DFT results

1. Al₂PtCo₂Ti (No. 38): GGA-PBEsol calculated energy band gap 0.00 eV
2. MgCaLi₂I₆ (No. 146): DD-RSH-CAM calculated energy band gap 5.23 eV